Computed values

| formula | space group | case | theory | remark | mean of the two principal surface stresses (tension positive) [N/m] |
|---|---|---|---|---|---|
| orthorhombic NiCo2 | Cmcm, #63 | (110) surface, outermost layer CoNi, subsurface 2 Co | r2SCAN | - | 1.8 |
| hexagonal NbLiO2 | P63/mmc, #194 | (0001) surface, outermost layer half a layer of Li, subsurface O | r2SCAN | The ionisation energy lies outside the usual range, so it may be wrong | -1.1 |
| monoclinic Ti7Ga2O6 | C2/m, #12 | (010) surface, outermost layer Ti7Ga2O6, subsurface Ti7Ga2O6 | r2SCAN | - | 1.2 |
| orthorhombic UTeSe | Pnma, #62 | (100) surface, outermost layer Te, subsurface Se | r2SCAN+rVV10 | - | 1.7 |